Calculated properties

tetragonal As5 Ba2 Ni6 (I4/mmm, No. 139) by r²SCAN -> net magnetization 0.00 μB/atom
trigonal Bi1 Ge1 Te3 (P$\bar{3}$1m, No. 162) by r2SCANh -> net magnetization 0.00 μB/atom
monoclinic Cu2 Te3 Tl1 (Cc, No. 9) by r2SCAN+rVV10 -> net magnetization 0.00 μB/atom
trigonal Al16 O64 Si16 Sn1 Sr7 (P$\bar{3}$, No. 147) by r²SCAN -> net magnetization 0.00 μB/atom
monoclinic Ag5 Cd5 Li2 (C2/m, No. 12) by r2SCAN+rVV10 -> net magnetization 0.00 μB/atom
Zr6FeAl2 (P-62m) by r2SCAN+rVV10 -> net magnetization 0.00 μB/atom
tetragonal Ga2 Li1 Mg1 (I4/mmm, No. 139) by r2SCAN+rVV10 -> net magnetization 0.00 μB/atom
Zn2SiO4 (Pbca) by r2SCANh -> net magnetization 0.00 μB/atom
cubic I3 La3 Sb1 (I4$_1$32, No. 214) by r²SCAN -> net magnetization 0.00 μB/atom
hexagonal Cs1 Dy1 S2 (P6$_3$/mmc, No. 194) by r2SCAN+rVV10 (remark: 4f moments left out) -> net magnetization 0.00 μB/atom
cubic B6 Ga3 Ni20 (Fm$\bar{3}$m, No. 225) by r²SCAN -> net magnetization 0.00 μB/atom
orthorhombic Cu2 S4 Sn1 Tl2 (Ibam, No. 72) by HSEsol -> net magnetization 0.00 μB/atom